First-principles data

triclinic Pt2TeCl6 (P-1, #2) by r2SCAN+D4 => ΔHf -0.60 eV/atom
cubic Mg2NaKF6 (Fm-3m, #225) by PBE => ΔHf -3.22 eV/atom
tetragonal CdMgCs (I-42m, #121) by r2SCAN => ΔHf 0.06 eV/atom
orthorhombic CdHg2Se3 (Imm2, #44) by r2SCAN+rVV10 => ΔHf -0.39 eV/atom
tetragonal BaAgTeF (P4/nmm, #129) by PBE => ΔHf -1.98 eV/atom
tetragonal CdHgSiTe4 (I-4, #82) by r2SCAN => ΔHf -0.26 eV/atom
hexagonal BeNaP (P-6m2, #187) by LAK => ΔHf -0.56 eV/atom
Be11SiB2C4 (P3m1) by r2SCAN+rVV10 => ΔHf -0.17 eV/atom
trigonal BiAuK2 (P-3m1, #164) by r2SCAN+rVV10 => ΔHf -0.33 eV/atom
orthorhombic TaAgFr2S4 (Fddd, #70) by HSEsol => ΔHf -1.16 eV/atom
CsHg4Sb3 (P4/mmm) by r2SCAN => ΔHf -0.13 eV/atom
CsBaCl3 (Pnma) by r2SCAN+rVV10 => ΔHf -2.72 eV/atom
rhombohedral Bi2Au3K3 (R-3m, #166) by r2SCAN+rVV10 => ΔHf -0.41 eV/atom
trigonal Be5Co9Ti4 (P-3m1, #164) by r2SCAN => ΔHf -0.31 eV/atom
monoclinic Li13Sb3Te2 (C2/m, #12) by PBEsol => ΔHf -0.76 eV/atom
TlCuOF (I212121) by r2SCAN+rVV10 => ΔHf -1.06 eV/atom
Ca3Fe4TiO12 (Cm) by r2SCAN => ΔHf -2.34 eV/atom
LaCuGeSe4 (I-4) by r2SCAN+rVV10 => ΔHf -1.00 eV/atom
tetragonal RuSrO4 (I4_1/a, #88) by PBE => ΔHf -1.64 eV/atom
cubic ordered Na0.5Li0.5F (Fd-3m, #227) by r2SCAN => ΔHf -3.04 eV/atom
cubic Ru3ReHf2Si2 (Pn-3m, #224) by PBE => ΔHf -0.56 eV/atom
beta-FeP4 by PBE => ΔHf -0.41 eV/atom
La2Se3 (P-3m1) by r2SCAN => ΔHf -2.27 eV/atom [experiment: La2Se3 (cubic, I-43d): formation enthalpy -933 kJ/mol, or -1.934 eV/atom (298 K)]
Tl2PbSb2O5 (Imm2) by vdW-DF-cx => ΔHf -1.04 eV/atom
hexagonal SnGaNi6 (P-6m2, #187) by r2SCAN+rVV10 => ΔHf -0.19 eV/atom
Li2GeO3 (Cmc21) by r2SCANh => ΔHf -2.14 eV/atom
rhombohedral Be15Cu2Zr2 (R-3m, #166) by r2SCAN => ΔHf -0.25 eV/atom
CsLu2F7 (Cmmm) by r2SCAN => ΔHf -4.14 eV/atom
tetragonal Se4O12 (I-4, #82) by r2SCAN+D4 => ΔHf -0.39 eV/atom [experiment: SeO3 (P-421c): formation enthalpy -172.91 kJ/mol, or -0.44802 eV/atom (298 K)]
triclinic CoF3 (P1, #1) by r2SCAN+U => ΔHf -2.11 eV/atom [experiment: CoF3 (R-3c): formation enthalpy -790 kJ/mol (298 K)]
cubic Ga4Mn (Im-3m, #229) by PBE => ΔHf -0.17 eV/atom
hexagonal CdTe (P6_3/mmc, #194) by r2SCAN+rVV10 => ΔHf -0.37 eV/atom [experiment: CdTe (F-43m): formation enthalpy -92 kJ/mol, or -0.477 eV/atom (298 K)]